Computed values

| Crystal | Space group | Method | Result | experiment |
|---|---|---|---|---|
| Ba3NiSb2O9 | P63mc | GGA-PBEsol | theoretical least direct gap 0.24 eV | - |
| cubic ZrO2 | No. 225 | r²SCAN+rVV10 | formation energy -3.8 eV/atom | ZrO2 (phase not stated): formation enthalpy -1101.3 kJ/mol (298 K) |